{"formula": "K2LiNpSe4", "sg": "P2/m", "xc": "r2SCAN+rVV10", "main component V_zz of the EFG tensor at Li [×10²¹ V/m²]": -0.025, "asymmetry parameter of the electric field gradient at Li": 0.73, "magnitude of C_Q(Li) [MHz]": 0.024, "highest Li NQR frequency [MHz]": 0.013}
{"formula": "Ba2InIrO6", "sg": "Fm-3m", "xc": "DFT (r2SCAN)", "real part of the relative permittivity at 633 nm": 7.8, "imaginary relative permittivity (2nk) at 633 nm": 1.7}